Computed values

EAM (force field) predicts that MgPt6Ti (#123) has a lowest zone-center optical phonon frequency (negative if imaginary) of 65.11 cm⁻¹.
PET-OMat-S (machine-learned potential) predicts that Se3Sr2 (#109) has a lowest zone-center optical phonon frequency (negative if imaginary) of 24.78 cm⁻¹.
DFT-PBEsol predicts that K2Tl3InBr6 (C2) has a lowest zone-center optical phonon frequency (negative if imaginary) of 23.85 cm⁻¹, an average electronic part of the relative permittivity of 4.435 and a static refractive index n(0) averaged over directions of 2.106.
DFT-PBEsol predicts that Ge3Si (#115) (P = 2 GPa) has a lowest zone-center optical phonon frequency (negative if imaginary) of 75.67 cm⁻¹.
DFT-PBEsol gives Y3Ru2In (P4/mmm) a lowest zone-center optical phonon frequency (negative if imaginary) of 64.99 cm⁻¹, a phonon resistivity ρph perpendicular to c at T = 300 K of 10.76 μΩ cm, a phonon-limited resistivity along the c axis at 300 K of 15.71 μΩ cm, an electron-phonon coupling parameter of 0.286 and a 300 K electron mean free path of 11.78 nm.
DFT-r2SCAN predicts that BiBr6Na2Rb (#146) has a lowest zone-center optical phonon frequency (negative if imaginary) of 37.30 cm⁻¹, an average electronic part of the relative permittivity of 3.186, a static refractive index n(0) averaged over directions of 1.785 and a birefringence (ne − no) of -0.015.
optPBE-vdW gives zirconium germanate (ZrGeO4) (#141) a lowest zone-center optical phonon frequency (negative if imaginary) of 101.6 cm⁻¹.
DFT-r2SCAN gives CoPtW (#44) ([010] axis strained uniaxially by -2%) a lowest zone-center optical phonon frequency (negative if imaginary) of 122.5 cm⁻¹.
DFT-PBEsol predicts that AlGa5P2Sb4 (#156) has a lowest zone-center optical phonon frequency (negative if imaginary) of 30.85 cm⁻¹.
DFT-HSE06 predicts that B2CoNiSc (#119) has a lowest zone-center optical phonon frequency (negative if imaginary) of 234.6 cm⁻¹.
DFT-PBEsol predicts that Pd2Ta (#71) ([001] axis strained uniaxially by -1.5%) has a lowest zone-center optical phonon frequency (negative if imaginary) of 119.4 cm⁻¹.
MACE-MPA-0 (machine-learned potential) predicts that In4S5Te (C2/m) has a lowest zone-center optical phonon frequency (negative if imaginary) of -42.08 cm⁻¹.